Calculated properties

r2SCAN meta-GGA predicts that chalcopyrite MgSiP2 (+1% uniaxial strain along [100], other dimensions held) has an onset of strong absorption (10 per μm) of 3.073 eV, a reflectance at 589 nm of 27.27 %, a refractive index at 589 nm of 3.186, an extinction coefficient at 589 nm of 0.002, a refractive index at 193 nm of 1.818 and an extinction coefficient at 193 nm of 2.488.